Computed values

NiSb2V (Pnma), 121Sb Mössbauer parameters; DFT-r2SCAN; average isomer shift relative to InSb 0.38 mm/s
NiPd3Sb2 (Cmc2_1), 121Sb Mössbauer parameters; DFT-r2SCAN; average isomer shift relative to InSb 1.39 mm/s
Ti10PtSb5 (I422), 121Sb Mössbauer spectrum; DFT-r2SCAN; average isomer shift relative to InSb 2.37 mm/s
Ca2Zn2Sb3 (C2/m), 121Sb Mössbauer spectrum; r²SCAN+rVV10; average isomer shift relative to InSb 0.93 mm/s
AuFeSb6 (C2/m), 121Sb Mössbauer parameters; r²SCAN+rVV10; average isomer shift relative to InSb -1.22 mm/s
Ni7Sb3 (C2/m), 121Sb Mössbauer parameters; DFT-r2SCAN; average isomer shift relative to InSb 2.34 mm/s
Ba6O2Sb3 (I4/mmm), 121Sb Mössbauer parameters; r²SCAN+rVV10; average isomer shift relative to InSb 0.84 mm/s
CaRhSb2 (R3m), 121Sb Mössbauer parameters; r²SCAN+rVV10; average isomer shift relative to InSb 0.54 mm/s
CHfSbTi (P-6m2), 121Sb Mössbauer parameters; DFT-r2SCAN; average isomer shift relative to InSb 0.23 mm/s
NbO4Sb (P-1), 121Sb Mössbauer parameters; DFT-r2SCAN; average isomer shift relative to InSb -6.21 mm/s
Cd2FSb5Sr5 (Cmcm), 121Sb Mössbauer parameters; r²SCAN+rVV10; average isomer shift relative to InSb 0.86 mm/s
Mn4Sb3 (C2/m), 121Sb Mössbauer parameters; DFT-r2SCAN; average isomer shift relative to InSb 0.47 mm/s
FrSb (P2_12_12_1), 121Sb Mössbauer parameters; r²SCAN+rVV10; average isomer shift relative to InSb -0.59 mm/s
ordered In0.2Al0.8Sb (Imm2), 121Sb Mössbauer parameters; r²SCAN+rVV10; average isomer shift relative to InSb 1.26 mm/s
CuSb3Zr2 (P-4m2), 121Sb Mössbauer parameters; DFT-r2SCAN; average isomer shift relative to InSb 0.67 mm/s
CaCuSb2 (P4/nmm), 121Sb Mössbauer parameters; DFT-r2SCAN; average isomer shift relative to InSb -0.47 mm/s